When ordered BaIn1.5Ga0.5O4 (space group R-3m) is calculated with LDA (remark: doubtful: it includes the strain energy of another functional's geometry), the mixing energy relative to BaIn2O4 and BaGa2O4 in the Fd-3m structure is -1.297 meV/atom.
When BaInGaO4 (space group Imma) is calculated with r2SCAN+D4 (remark: doubtful: it includes the strain energy of another functional's geometry), the mixing energy relative to BaIn2O4 and BaGa2O4 in the Fd-3m structure is -0.235 meV/atom.
We ran PBEsol+D3 on ordered BaIn0.5Ga1.5O4 (space group R-3m) (remark: doubtful: it includes the strain energy of another functional's geometry) and found that its mixing energy relative to BaIn2O4 and BaGa2O4 in the Fd-3m structure is -2.054 meV/atom.